First-principles data

## atomic H coadsorbed with a pre-existing Si adlayer (14.5 atoms nm⁻²) on Si-terminated tetragonal WSi$_{2}$(112), simulation cell of 1.24 nm² in the surface plane
RPBE//rev-vdW-DF2 results
remark: the same calculation in rev-vdW-DF2 missed its lab check on clean surfaces; the surface itself rearranges; the search may have missed a lower arrangement of the layer
reaction energy of formation from gaseous H$_{2}$: -0.63 eV
change in adsorption energy relative to the clean surface (positive = weaker binding): -0.11 eV

## Ru(10-10) with subsurface interstitial B, 1.4 B/nm², most stable site at depth ≤ 2.15 Å
rev-vdW-DF2 results
remark: a host atom moved far off its site
frequency ν of the softest of the three localized B modes with the host held fixed: 373 cm^-1
B vibrational frequency (second highest of three modes, frozen lattice): 386 cm^-1
B vibrational frequency (highest of three modes, frozen lattice): 650 cm^-1

## sinoite (Si$_{2}$N$_{2}$O), complex of a nitrogen antisite on the oxygen site and a boron dopant on a silicon site, charge +1, spin 1/2, about C1 symmetry, nucleus: O with 2 Si at 1.60 to 1.64 Å, 4.02 Å from the atom with the most spin
r2SCAN on HSE06 geometries results
remark: in a test radical the isotropic part was over 25% off the all-electron value
Fermi contact hyperfine coupling a$_{iso}$ of ¹⁷O: -0.99 MHz
¹⁷O anisotropic HFCC A$_{aniso}$ (A∥ = A$_{iso}$ + 2A_aniso): -1.43 MHz

## atomic H on the Al-terminated NiAl(100) surface, 1.5 H atoms/nm², most stable site
rev-vdW-DF2 results
vertical offset of H above the highest atoms of the clean substrate: 1.82 Å
r(H–nearest Al): 1.61 Å
net Bader charge of H: -0.71 e

## bare (111)-oriented iridium surface, O atom (bonded to C and Ti, and to Ir of the surface; one of 3 alike) of intact adsorbed Ti(OMe)4, adsorbate coverage of 0.98 per nm²
r2SCAN ΔSCF on r2SCAN+rVV10 geometries results
remark: its lab check passed, but had no case like this
O 1s binding energy (referenced to the Fermi level, calibrated to one measured line): 530.88 eV

## aqueous cleavage of the Si-Si bond of Si(NH2)3-SiH3 (a cluster model of silicon-rich nitride) by F⁻, plus 3 explicit H2O, etchant conc. 1 M, proceeding associatively
LC-ωPBE-D3(BJ)/SMD//B3LYP-D4 results
remark: this method missed its lab check
reactant-complex free energy at 25 °C, referenced to the free reactants: 37.3 kJ mol⁻¹
Gibbs free energy of the first transition state (Si-F bond formation) relative to the separated reactants at 25 °C: 65.0 kJ mol⁻¹
Gibbs free energy of the first intermediate (adduct) relative to the separated reactants at 25 °C: 56.3 kJ mol⁻¹
ΔG‡ of TS2 (Si–Si scission, 25 °C) measured from the separated reactants: 76.7 kJ mol⁻¹
second-intermediate free energy referenced to the free reactants (bond broken, entering group bonded to the centre, 25 °C): 51.3 kJ mol⁻¹
relative Gibbs energy of the third transition state (hydrogen transfer, 25 °C, separated reactants = 0): 73.0 kJ mol⁻¹

## Ge(110), with one H on each top Ge atom, after adsorbing 8.8 H per nm², 1.36 nm² cell
r2SCAN+rVV10 results
remark: a rebuilt layer, which a real surface needn't reach; this method missed its lab check on level shifts
E$_{v}$ of the slab's upper half relative to E$_{vac}$: -5.15 eV
LUMO level of the upper half of the slab relative to vacuum: -3.28 eV

## one Sc atom on free-standing monolayer 1H-MoSe2 with two Se vacancies, one in each face and as close as they can be
rev-vdW-DF2 on r2SCAN+rVV10 geometries results
remark: not checked against measurements; leaving the opening costs more
energy barrier for passing through the monolayer from the landing site: 2.26 eV

## polar orthorhombic HfO$_{2}$ [Pca2$_{1}$, #29], complex of a silicon dopant on a hafnium site and a silicon dopant on a hafnium site, defect charge -1, electron spin 1/2, point symmetry ~C1
r2SCAN on HSE06 geometries results
remark: this charge is never the stable one; the electron may be partly the host's own
total net spin on hafnium atoms: 0.03 electrons
total net spin on oxygen atoms: 0.34 electrons
total net spin on silicon atoms: 0.62 electrons

## cobalt silicide CoSi$_{2}$ [Fm-3m, #225], vacancy-mediated migration of palladium, starting from Pd_Si + V_Si, lowest-energy pair with Pd moved to the Co site
PBEsol on r2SCAN geometries results
remark: the same calculation in r2SCAN missed its lab check; a structure wasn't relaxed in its final electronic state; an upper bound
Q at fixed vacancy concentration: 0.93 eV

## (0001) surface of β-Si$_{3}$N$_{4}$ bearing 6.0 NH$_{2}$ and 6.0 NH per nm², with 6.0 NH$_{2}$ per nm² replaced by Cl, one impact of a neutral 25 eV Ar atom, normal incidence, aim point 0.1 Å from the highest-lying Si, line–atom distances 1.00 Å (Cl, 1.7 Å above top) and 0.10 Å (Si, 0.1 Å below top), 0 K slab, depth = distance below the highest host atom, negative when above
r2SCAN molecular dynamics results
remark: one trajectory, not a mean
ΔE$_{pot}$ at 255 fs: 7.53 eV
ΔE$_{pot}$ at 416.4 fs: 4.53 eV

## a free-standing (010) film of 8 cation layers cut from polar orthorhombic (Pca21) Hf0.5Zr0.5O2, polar axis c, Hf and Zr in alternate planes, with 2 H2O taken up on each face per 27 Å² cell
HSE06 on r2SCAN+rVV10 geometries results
remark: not checked against measurements; sensitive to the arrangement of H; the k-mesh can miss a band edge
bulk-referenced electron affinity (average of the two surfaces): 2.28 eV

## surface reaction CH$_{3}$CH$_{2}$OH_ads → CH$_{3}$CH$_{2}$O_ads + H_ads on Mo(110) with 10.7 × 10¹⁴ cm⁻² of preadsorbed CO, simulation cell of 1.12 nm² in the surface plane
RPBE//rev-vdW-DF2 results
remark: not checked against measurements
energy change of the surface reaction, each species adsorbed on its own: -0.63 eV

## reaction AlH(CH$_{3}$)$_{2}$* → AlH(CH$_{3}$)* + CH$_{3}$* on the Al/Sc termination of Al$_{3}$Sc(111) precovered by Cl at 8.6 per nm², simulation cell of 1.16 nm² in the surface plane
harmonic transition-state theory on optB88-vdW//rev-vdW-DF2 results
remark: the same calculation in rev-vdW-DF2 missed its lab check on clean surfaces' barriers; an adsorbed state may be short-lived
log10 of the reverse rate coefficient in s⁻¹ per surface site at 300 °C, for unit coverages of the reacting species: 2.3

## one N atom on free-standing graphene with a six-carbon vacancy (one hexagon) functionalized with 6 H atoms, one per rim carbon, at the transition state for permeation
RPBE-D3(0) on r2SCAN+rVV10 geometries results
remark: bonds of the sheet break open
total m$_{spin}$: 0.95 μ_B

## Si(111), with one H on each top Si atom, etch step (*Si)SiBr3 + HF(g) → *SiH + SiBr3F(g) (HF breaking the last Si-Si back bond), 1.15 nm² cell
HSE06-D3(BJ)//r2SCAN+rVV10 results
remark: not checked against measurements
reactant adsorption energy (negative if bound): -0.19 eV
E(separated products) − E(separated reactants): -0.44 eV

## gas-phase reaction Ru(C2H5)Cp(CO)2 + Si(OH)(NH2)3 → Ru(OSi(NH2)3)Cp(CO)2 + C2H6, second reactant: a molecular model of a silanol on nitride; surface modeled: silicon nitride
ωB97M-V//ωB97X-D3(BJ) results
remark: another of the model's groups binds in the highest saddle, which may lie too low
transmission coefficient κ (Eckart tunneling, highest TS, 100 °C): 5.5
transmission coefficient κ (Eckart tunneling, highest TS, 200 °C): 2.5
transmission coefficient κ (Eckart tunneling, highest TS, 300 °C): 1.8
transmission coefficient κ (Eckart tunneling, highest TS, 400 °C): 1.5

## GaN(0001) with 75 % F coverage relative to top-layer Ga, reaction Ga(OCH3)2* + F* + Si(CH3)3(OCH3)(g) → Ga(OCH3)3* + SiF(CH3)3(g) at a top Ga atom (originally bonded to 3 N and 3 F), lateral cell area of 1.40 nm²
r2SCAN+rVV10 results
remark: not checked against measurements; a state may be metastable; the polar slab has an unscreened field
energy change on ligand uptake: -0.55 eV

## Sr-substituted polar orthorhombic Hf$_{0.5}$Zr$_{0.5}$O$_{2}$ with Sr on 3.12% of cation sites and 1.56% of the O sites vacant to compensate it, (111) epitaxial film, biaxial strain of +3%, alloy modelled by one Zr$_{16}$Hf$_{15}$SrO$_{63}$ SQS, spatially uniform switching where the spacer layers turn polar and the polar layers turn into spacers
PBEsol results
remark: not checked against measurements
polarization switching barrier: 54.8 meV per formula unit
ΔE between final and initial polarization states, E$_{final}$ − E$_{initial}$, with dopants kept on their original sites: 7.1 meV per formula unit
½ΔP on switching, c-axis component: 41.3 μC/cm²

## 4H-SiC [P63mc], O on C's site next to Ti on Si's site, 4H polytype, charge +1, spin 1/2, on the hexagonal site of C and the quasi-cubic site of Si, about Cs symmetry, nucleus: Ti with 3 C at 2.00 to 2.14 Å and 1 O at 2.13 Å, part of the defect and with the most spin
DD-PBE0 on HSE06 geometries results
net unpaired spin inside the atomic Voronoi polyhedron: 0.820 electrons

## OH-terminated α-cristobalite SiO$_{2}$(101) with 4.9 single Si-OH groups per nm², band of the C-C stretch of CH bonded to two C and Ru (the lower in wavenumber of 2 such; one mode per cell) at the reacting site before the step O-Ru(C5H5)* + HCOOH → O-Ru(O2CH)* + CpH (earlier: RuCp2 binds at O-H and loses Cp as CpH), lateral cell size 1.6 nm²
r2SCAN+rVV10 results
remark: not checked against measurements
IR intensity per cell from the dynamic dipole normal to the surface: 5.6 km/mol

## hexagonal La$_{2}$O$_{3}$ [P-3m1, #164], iron dopant on a lanthanum site, charge +3, spin 2, about C1 symmetry, nucleus: O with 1 Fe at 1.71 Å and 3 La at 2.47 to 2.50 Å, 1.71 Å from the atom with the most spin
HSE06 results
remark: this charge is never the stable one; a lower, rearranged state exists
¹⁷O HFC principal value A$_{ii}$ (lowest in magnitude): 8.88 MHz
oxygen-17 hyperfine interaction tensor eigenvalue with the middle absolute value: -12.6 MHz
principal component of A(¹⁷O) with the largest absolute value: -14.0 MHz
core contribution to the ¹⁷O Fermi contact term: 0.11 MHz

## H-containing amorphous SiOCN (11 at.% H, simulated as Si$_{40}$O$_{40}$N$_{18}$C$_{10}$H$_{14}$), reaction Si-C + HCl → Si-Cl + H-C of one molecule with one Si-C bond, at one 1.98 Å bond picked for a low product, with the attacked Si bonded to 2 O, 1 N and 1 C, and the leaving C to 2 H and 2 Si at angles of 97°, 109° and 140° to the bond
rev-vdW-DF2 on r2SCAN+rVV10 geometries results
remark: the same calculation in r2SCAN+rVV10 missed its lab check on reaction energies; the glass is a bond-switching model
Δ$_{r}$E relative to the infinitely separated molecule and glass, negative if exoergic: -2.26 eV

## reactant complex of the gas-phase reaction MoH2Cp2 + Si(CH3)(OSiH3)3 → MoH2(CH3)Cp + Si(OSiH3)3(cyclo[CHCHCHCHCH]), singlet; second reactant: a molecular model of a methyl; surface modeled: a low-k organosilicate
PW6B95-D3(BJ)//ωB97X-D3(BJ) results
remark: not checked against measurements
relative enthalpy ΔH at 298 K (isolated reactants taken as zero): -30.4 kJ mol⁻¹